1. Pd3Se2(0001) slab (space group R32), d_slab = 13.0 Å: r2SCAN DOS near EF (about ±0.2 eV) 0.649 states/eV per atom
2. Ca2HgSn(110) slab (space group Fm-3m), d_slab = 10.7 Å: HSE06 calculated Eg 0.19 eV
3. SrPtNiGa2 (space group P4/nmm), neutral interstitial Sr, 30-atom supercell, referenced to the pure elements: r2SCAN E_form 3.53 eV
4. Zr3IrRhAuZn3 (space group P3), Ag substituting for Ir, 1 in 6: HSE06 (remark: doubtful: it includes the strain energy of another functional's geometry) energy of substitution 1.92 eV
5. Sc2TaNbO8 (space group I-4): r2SCAN (remark: doubtful: it includes the strain energy of another functional's geometry) energy relative to the composition-weighted average of ScNbO4 and ScTaO4 in their I41/a forms 0.179 meV atom⁻¹
6. blue gold (AuIn2), Gd incorporated on the In sublattice, 1 of 16 replaced: PBEsol lattice constant a 6.567 Å, ⟨d⟩ from the doped site to its 4 NNs 2.881 Å, change in average atomic volume 1.322 %
7. Y4AuGaO (space group P21/m): GAM DOS near EF (about ±0.4 eV) 0.530 states/eV per atom
8. AsPN2F4 (space group Cm): DD-RSH-CAM calculated Eg 9.02 eV
9. Zr2Ir2CoNiAl2 (space group P-4m2): PBEsol DOS near EF (about ±0.4 eV) 0.567 states/eV per atom, DOS spin polarization near EF 12.05 %, largest local spin magnetic moment μ_spin 1.049 Bohr magnetons
10. Ba2AuInO4 (space group P4/mmm), neutral Au vacancy, 32-atom cell: r2SCAN (remark: doubtful: the moment doesn't fit the electron count, so bands are partly filled on this k-mesh) total spin magnetic moment of the cell 0.778 Bohr magnetons, largest local spin magnetic moment μ_spin 0.165 Bohr magnetons
11. VAu7Cu8 (space group C2/m), distant pair: LDA DOS near EF (about ±0.4 eV) 0.450 states/eV per atom, DOS spin polarization near EF 18.33 %, total spin magnetic moment of the cell 4.413 Bohr magnetons, largest local spin magnetic moment μ_spin 1.979 Bohr magnetons
12. MnAsSe (space group P2_1/c): PBEsol DOS near EF (about ±0.4 eV) 0.602 states/eV per atom, DOS spin polarization near EF -57.34 %, isotropic shear modulus μ (Hill approximation) 87.17 GPa, polycrystalline Young's modulus (Hill) 213.1 GPa, largest local spin magnetic moment μ_spin 1.109 Bohr magnetons, Poisson's ratio (Voigt–Reuss–Hill average) 0.222